Na(Li) (site 1 of 2) in hexagonal LiO (1 of 36 replaced) was studied in optB88-vdW (remark: doubtful: it includes the strain energy of another functional's geometry), where its substitution energy equals 0.81 eV.